Fe6Ga2B (space group Fm-3m), double counting: fixed, bands: r2scan, kelvin: 600, wavelength: 5000
functional: r²SCAN+DMFT at 600 K with a fixed double counting, paramagnetic, from the conductivity under 0.5 eV
plasma energy ħω_p from σ1(ω) below 0.5 eV in dynamical mean-field theory: 4.22 eV

SrSn2P2 (space group R-3m)
functional: r2SCAN
MFP below which phonons contribute 50% of κ_lat at room temperature (r²SCAN, BTE): 32.7 nm
4-phonon to total scattering rate ratio for heat-carrying modes (phonon BTE, r2SCAN, 300 K): 17.5 %

Y3Pd2Au3 (space group P4/mmm), spin-orbit: if heavy
functional: the Boltzmann equation for a metal (on r²SCAN's electron-phonon coupling, with PBEsol's spin-orbit correction)
resistivity due to phonon scattering at room temperature, calculated with the r2SCAN functional and any correction for spin-orbit interaction: 19.57 μΩ-cm
minimum over directions of the phonon-limited resistivity ρ at room temperature (r2SCAN, with SOC correction if any): 17.37 μΩ-cm
resistivity anisotropy ρ_max/ρ_min (r2SCAN, with any spin-orbit correction): 1.51
electron λ_mfp (300 K, r2SCAN, any SOC correction applied): 9.9 nm
electron momentum relaxation time at room temperature (Drude model): 15.8 fs
r2SCAN resistivity of a square wire of width 8 nm at room temperature, including any spin-orbit correction: 28.5 μΩ-cm

MoCr3 (space group Cmcm), (221) surface, no spin
functional: LDA
work function Φ: 4.97 eV

GaAlAsP (space group R3m)
functional: DD-r²SCANH with spin-orbit coupling
theoretical electronic band gap: 2.02 eV

antipovite (Cu5O2(PO4)2)
functional: r²SCAN+U with independent particles and r²SCAN+U's gap
spread of the absorption onset energy E_onset between polarisations: 0.28 eV
high-frequency dielectric constant ε∞ in the independent-particle approximation: 4.11
α(589 nm): 0.82 per μm
maximum theoretical power conversion efficiency (PCE) of a solar absorber layer 30 nm thick: 7.5 %

SrBiMn2O6 (space group I4mm)
functional: r²SCAN+rVV10
net spin moment: 0.70 μB per atom

Hf3NbN4 (space group R-3m)
functional: r2SCAN
Fermi velocity (RMS average): 8.73 10⁵ m/s
plasma frequency ωp along a: 8.22 eV
b-axis plasma energy ħω_p: 8.22 eV
ωp,c: 5.87 eV